Calculated properties

We ran DFT (r2SCAN) on orthorhombic Sr2Ag5In4 (Fmmm, no. 69) and found that its mean atomic volume is 25.0 Å^3/atom.

We ran DFT (r2SCAN) on tetragonal CaIrGeSi2 (I4mm, no. 107) and found that its electronic DOS at the Fermi energy is 0.35 per eV per atom.